First-principles data

[LDA] SnGe [P63mc, #186]: shear modulus (Hill average) = 32.92 GPa, Young's modulus (Hill average) = 82.71 GPa, elastic constant C11 = 105.1 GPa, elastic constant C12 = 37.29 GPa, elastic constant C13 = 25.79 GPa, elastic constant C33 = 121.0 GPa
[SevenNet-l3i5 (machine-learned potential)] Ba2SrNb3O9 [P-3m1]: shear modulus (Hill average) = 74.53 GPa, Young's modulus (Hill average) = 194.8 GPa, elastic constant C11 = 263.6 GPa, elastic constant C12 = 112.9 GPa, elastic constant C13 = 129.7 GPa, elastic constant C33 = 244.2 GPa